First-principles data

Crystal; System; Functional; Remark; Highest occupied energy level vs. that of the polar Pca2_1 polymorph, aligned on the anions [eV]; CBM relative to the polar Pca21 phase's CBM, anion-aligned [eV]
antipolar orthorhombic (Pbca) ZrO₂ with Mg on 3.12% of cation sites, compensating vacancies on 1.56% and uncompensated vacancies on 3.12% of O sites; stress-free, one quasi-random Zr31MgO61 cell; HSE06 on r2SCAN+rVV10 geometries; not checked against measurements; -0.31; -0.28